compound & space group & case & functional & remark & result \\
\hline
InGa2N3 & P3m1, no. 156 & (0001) biaxial strain, ε = +2% & GFN1-xTB (tight binding) & - & strain-induced change in total energy 5.995 meV/atom; average in-plane normal stress (+ tensile, − compressive) 3.274 GPa \\
TiTaSiGe & Pmmm & +2.25% biaxial strain in the (001) plane & LDA & - & density of electronic states g(E) within roughly 0.2 eV on either side of the Fermi level 0.492 states/eV per atom \\
Ge3Si2C & Cm, no. 8 & - & PET-OMAD-S (machine-learned potential) & - & shear modulus (VRH average) 44.55 GPa; polycrystalline Young's modulus (Hill) 112.4 GPa; Hill-averaged Poisson ratio 0.261; empirical-model Hv 6.727 GPa; longitudinal wave speed cL in a polycrystal 5.730 km/s; aggregate shear-wave velocity VS 3.257 km/s \\
D03 Cu3Al & - & - & EAM (force field) & without LO-TO splitting & highest optical phonon frequency at Γ 267 1/cm \\
Mg4HfTiSe8 & P222_1, no. 17 & - & MACE-MPA-0+D3(BJ) (machine-learned potential) & - & shear modulus (VRH average) 16.26 GPa; polycrystalline Young's modulus (Hill) 44.49 GPa; Hill-averaged Poisson ratio 0.368; longitudinal wave speed cL in a polycrystal 4.042 km/s; aggregate shear-wave velocity VS 1.849 km/s; ΘD (elastic) 215.6 K \\
TaVSe5 & I4mm, no. 107 & under an applied pressure of 2 GPa & PBEsol & - & lattice constant a 6.570 Å; lattice constant c 11.24 Å; density 4.290 g/cm³; average nearest-neighbour interatomic distance 2.304 Å; smallest first-neighbour distance of tantalum 2.331 Å; longest Ta bond length in the first coordination shell 2.434 Å \\
PdNi3Pt2Si2 & Pm & - & PET-OMat-S (machine-learned potential) & - & shear modulus (VRH average) 49.25 GPa; polycrystalline Young's modulus (Hill) 136.1 GPa \\
SrMg2N2 & P4mm & -1.5% uniaxial strain along [100] & AM05 & - & orientationally averaged effective hole mass (harmonic average) 1.117 m₀; strain-induced change in total energy 1.912 meV/atom; σ_uniaxial (tensile > 0) -2.563 GPa \\